DFT results

Task: estimate the r2SCAN+rVV10 result for the reaction H* + H* → H2(g) (recombinative desorption) at neighbouring atoms of two dimers in one row (Si-H and Ge-H) on otherwise clean Si(001)-2×1 (2.36 nm² cell) (remark: the reference surface relaxed to a lower form).
Answer: E_ZPE(TS) − E_ZPE(initial state) -0.08 eV and change in zero-point energy on reaction to the separated products -0.15 eV

Task: estimate the r2SCAN+rVV10 result for the reaction SnH3* → SnH* + H2(g) (elimination from an adsorbed fragment; the group's H leaves with one of its own H atoms) at two bonded surface atoms (Si-SnH3 and Si-H) on otherwise H-covered Si(110) (1.25 nm² cell) (remark: the surface rearranged as it relaxed).
Answer: E_ZPE(TS) − E_ZPE(initial state) -0.08 eV and change in zero-point energy on reaction to the separated products -0.11 eV